[PET-MAD-S 1.6 (machine-learned potential)] Ti8AgPdZn2 [I4/mmm, no. 139], uniaxial strain ∥ [001]: -0.5% (remark: doubtful: it relaxed to a cell whose proportions differ from the given one's by over 8%): E_strain = 0.014 meV per atom, uniaxial stress σ (positive in tension) = -0.107 GPa
[SevenNet-l3i5+D3(BJ) (machine-learned potential)] In2SbAs [P-4m2, no. 115], +1% axial strain along [110] at fixed cross-section: E_strain = 0.598 meV per atom, uniaxial stress σ (positive in tension) = 0.601 GPa
[rev-vdW-DF2] AsTe2 [C2/m, no. 12], uniaxial strain ∥ [100]: -1%: E_strain = 0.489 meV per atom, uniaxial stress σ (positive in tension) = -0.505 GPa
[SevenNet-l3i5 (machine-learned potential)] SrCrO2 [P4/mmm, no. 123], +2% biaxial strain parallel to (100): E_strain = 6.788 meV per atom, mean in-plane normal stress in the tension-positive convention = 3.708 GPa
[r²SCAN] Cd2Hg2S3Se [Pm, no. 6], -1.5% biaxial strain parallel to (010): E_strain = 3.194 meV per atom, mean in-plane normal stress in the tension-positive convention = -1.193 GPa
[PET-OMat-S (machine-learned potential)] Sc3As2Se [P63/mmc, no. 194], uniaxial strain ∥ [0001]: +1.5%: E_strain = 1.523 meV per atom, uniaxial stress σ (positive in tension) = 1.577 GPa
[PET-OMat-S (machine-learned potential)] La2NiSb [Pnma, no. 62], uniaxial strain ∥ [001]: -2%: E_strain = 1.623 meV per atom, uniaxial stress σ (positive in tension) = -0.955 GPa
[MACE-MPA-0 (machine-learned potential)] C15b MgCu4Sn, uniaxial strain ∥ [001]: -0.75%: E_strain = 0.210 meV per atom, uniaxial stress σ (positive in tension) = -0.605 GPa
[GGA-PBEsol] anhydrous phase B (Mg14Si5O24), (001) in-plane biaxial strain of +2%, no out-of-plane cell relaxation: E_strain = 8.669 meV per atom, mean in-plane normal stress in the tension-positive convention = 6.760 GPa
[r²SCAN] La2YScO6 [P21/c, no. 14], (001) in-plane biaxial strain of +1.6%, no out-of-plane cell relaxation: E_strain = 7.867 meV per atom, mean in-plane normal stress in the tension-positive convention = 5.684 GPa
[PET-OMat-S+D3(BJ) (machine-learned potential)] AgZnNbO4 [I-4, no. 82], -1.5% biaxial strain parallel to (001): E_strain = 0.628 meV per atom, mean in-plane normal stress in the tension-positive convention = -0.398 GPa
[PBEsol+D3] Ag3PS4 [I-42m, no. 121], -2% biaxial strain parallel to (001): E_strain = 2.032 meV per atom, mean in-plane normal stress in the tension-positive convention = -0.967 GPa
[LDA] CaB2F8 [P-3m1], +1.6% biaxial strain in the (0001) plane: E_strain = 1.983 meV per atom, mean in-plane normal stress in the tension-positive convention = 1.872 GPa
[GGA-PBEsol] FeNi3S4 [P-43m], +2% biaxial strain in the (001) plane: E_strain = 4.374 meV per atom, mean in-plane normal stress in the tension-positive convention = 2.338 GPa
[Stillinger-Weber (force field)] Cd2Hg4S3Se3 [Cm], -2.4% biaxial strain in the (100) plane: E_strain = 8.198 meV per atom, mean in-plane normal stress in the tension-positive convention = -2.090 GPa
[PET-OMat-S (machine-learned potential)] Ru4NiCu3Al8 [Amm2, no. 38], (010) in-plane biaxial strain of +1%, no out-of-plane cell relaxation: E_strain = 2.806 meV per atom, mean in-plane normal stress in the tension-positive convention = 3.291 GPa